Calculated properties

r2SCAN + Boltzmann transport with a constant mean free path gives V₂Ta Laves phase in No. 227 (r2SCAN-optimized geometry) (remark: this method missed its lab check) an ordinary low-field Hall coefficient RH at 295 K (negative for electrons) of 2.81 ×10⁻¹⁰ m³/C.
r2SCAN + Boltzmann transport with a constant mean free path gives B1 ScAs (r2SCAN-optimized geometry) (remark: this method missed its lab check; the mean Hall coefficient's sign depends on the scattering that is assumed; the bands' parts of the mean Hall coefficient nearly cancel, so unequal scattering could change even its sign) an ordinary low-field Hall coefficient RH at 295 K (negative for electrons) of -6.21 ×10⁻¹⁰ m³/C.